Computed values

- SiC (P6_3mc, #186), 6H polytype, [2-1-10] uniaxial tension, all other stress components zero: r2SCAN minimum Si–C distance at maximum stress among atoms that are neighbors in the unstrained crystal 1.85 Å, length of the longest original Si–C bond at the stress maximum 2.21 Å